DFT results

RhO(hfac)/Rh(100), hfac: hexafluoroacetylacetonate
functional: rev-vdW-DF2
q_Bader(ads): -1.35 e
Δφ on adsorption at 1.82 nm² per adsorbate: 0.11 eV
wavenumber of the stiffest harmonic adsorbate mode: 3083 cm-1

ZnO (zinc oxide), vacancy-indium pair (V_O–In_Zn), overall spin moment 0 μB when the defect charge is +3, 1 μB when it is +2, metastable arrangement when it is +3
functional: DD-r2SCAN
remark: one charge is never the lowest (negative U); the pair isn't bound at some charges; such values missed their lab check
vertical emission energy for recombination of a conduction band electron with the defect in charge state +3: 0.99 eV
Franck-Condon photoionization energy for hole release from charge +3: 2.36 eV